r2SCAN-D4//ωB97X-D3(BJ) predicts that the gas-phase dissociative ionization e⁻ + ZnMe(OSiH3) → ZnMe + SiH3O⁺ (rearranged) + 2 e⁻ (remark: not checked against measurements) has a thermodynamic energy threshold E_thr at 0 K of 10.89 eV.
r²SCAN predicts that a Zn atom (bonded to 4 O; 3.09 Å from the defect) at interstitial H (charge +1; as a hydroxyl; nearest metals Ga at 2.5 Å, Zn at 2.6 Å, Zn at 2.7 Å, In at 2.7 Å and Zn at 3.1 Å) in amorphous InGaZnO4 (remark: not checked against measurements; a learned potential made the glass; without the cell's charged background, about 0.2 eV higher per unit of positive charge; with the core hole its sign may differ) has an initial-state Zn 1s core-level binding energy shift relative to the Zn average in the defect-free film of 0.08 eV and an initial-state Zn 1s core-level binding energy shift relative to the same atom in the defect-free structure of 0.13 eV.
r²SCAN gives Pd3S in Cmcm (r2SCAN structure, axes b < c < a) a ballistic-limit conductance per cross-sectional area, current crossing the (111) plane of 0.247 ×10¹⁵ S/m².
LDA predicts that rutile-type TiO2 with 1 substitutional Nd on the Ti sublattice and 1 interstitial H per 8-formula-unit cell (configuration: lowest energy found, geometry: stress-free, space group: P1, axes: ideal rutile with a ≤ b, single domain, 0 K, fixed strain) (remark: the same calculation in r2SCAN+rVV10 missed its lab check; the rutile cell is partly reconstructed; the cell is polar, so this may be a frozen ferroelectric's response; undoped rutile TiO2 comes out much too soft) has a smallest principal component of the static permittivity tensor of 26.0, an intermediate principal value of the static permittivity tensor of 55.3 and a static dielectric constant κ along the highest-permittivity principal axis of 66.8.